Calculated properties

DFT-HSE06 predicts that Si on the C site in 3C-SiC (3C polytype, charge +1, spin 1/2, about Cs symmetry, nucleus: Si with 3 C at 1.85 Å and 1 Si at 2.24 Å, 2.24 Å from the atom with the most spin) (remark: the isotropic part lacks core polarization) has a ²⁹Si principal hyperfine coupling constant (smallest in magnitude) of 22.4 MHz, a ²⁹Si principal hyperfine coupling constant (intermediate in magnitude) of 22.7 MHz and a ²⁹Si A-tensor eigenvalue of greatest magnitude of -51.0 MHz.

DFT-HSE06 predicts that interstitial Mn in zinc-blende SiGe (F-43m) (an ordered alloy, charge +1, spin 2, about C3v symmetry, nucleus: Si with 1 Mn at 2.40 Å and 4 Ge at 2.40 to 2.47 Å, 2.4 Å from the atom with the most spin) (remark: the isotropic part lacks core polarization) has a ²⁹Si principal hyperfine coupling constant (smallest in magnitude) of 16.3 MHz, a ²⁹Si principal hyperfine coupling constant (intermediate in magnitude) of 16.3 MHz and a ²⁹Si A-tensor eigenvalue of greatest magnitude of 20.4 MHz.